Calculated properties

SOGGA predicts that BaSrLi$_{2}$Bi$_{2}$Te$_{6}$ (Pm, #6) has an effective mass of electrons of 0.19 m₀.
sX-LDA gives a (11$\bar{2}$0)-oriented surface of Ca$_{3}$SeC$_{3}$ (P$\bar{6}$m2, #187) (t$_{film}$ = 8.1 Å) a valence band maximum below the vacuum level of 3.4 eV.